SiBr₂I₂* → SiBrI₂* + Br* on the Si-terminated C54-TiSi₂(111) surface was studied in harmonic transition-state theory on RPBE//rev-vdW-DF2 (remark: the path may rise further; only an estimate, as no saddle converged; further bonds break past the saddle), where its log10 of the reverse reaction rate per site in s⁻¹ at unit coverages and 300 °C equals 1.0 and its log10 of the reactive sticking coefficient at 300 °C equals -12.6.
Within r2SCAN+rVV10, the reaction GeH4(g) → GeH3* + H* (dissociative adsorption; GeH3 goes to the Si atom and H to the As atom) at the two atoms of one dimer (bare Si and bare As) on clean Si(001)-(2×1) (2.36 nm² cell) (remark: not checked against measurements; other bonds change too; the product isn't quite the equation's) is found to have an E(product) − E(separated reactants) of 0.18 eV.